DFT results

Q: What does r2SCAN give for vacancy-mediated Os diffusion in tetragonal TiAlN<sub>2</sub> (space group I4<sub>1</sub>/amd, tetragonal) (ordered-alloy cell, substitutional defect at N as a complex with a N monovacancy)?
A: The Bader charge of Os (in the lowest state) is -2.63 e, the magnetic moment of Os (in the lowest state) is 0 μB, the relaxation volume (in the lowest state) is 18.7 Å³, the shortest Os-Al distance (in the lowest state) is 2.19 Å, the shortest Os-Ti distance (in the lowest state) is 2.26 Å and the shortest Os-N distance (in the lowest state) is 2.34 Å.